Simulation summary

formula	symmetry	theory	remark	energy of mixing from Th and Y in the Fm-3m structure [meV/atom]	Poisson's ratio (Hill average)	transverse speed of sound in a polycrystal [km/s]	elastic Debye temperature [K]
cubic Th<sub>3</sub>Y	Pm-3m	PBEsol	doubtful	50.91	0.231	1.859	196.2